First-principles data

chlorine-terminated Si(111) surface, reaction GeH4(g) + Cl* → GeH3* + HCl(g) (exchange with a surface group; the two bonds swap partners) at a surface Si atom, cell area 1.15 nm² by r2SCAN+rVV10 -> Ge–Si interatomic distance for the new bond in the product structure 2.42 Å
gas-phase dissociation Ir(acac)(cod) → Ir(cod) + acac, acac: acetylacetonato, cod: 1,5-cyclooctadiene by ωB97M-V//ωB97X-D3(BJ) (remark: not checked against measurements) -> bond cleavage energy at 0 K 5.15 eV